- VOClBr [Imm2, #44], two-dimensional (2D) nanosheet, 1L nanosheet: PBE+D3(BJ) avg. NN distance r_NN 2.135 Å, out-of-plane distance between the outermost atoms 3.450 Å, a 3.534 Å, cell length b 3.598 Å